Computed values

Within HSE06 hybrid DFT, orthorhombic PdNiCuSn in Pmmm (remark: without LO-TO splitting) is found to have an ω_max(Γ) of 224 cm-1.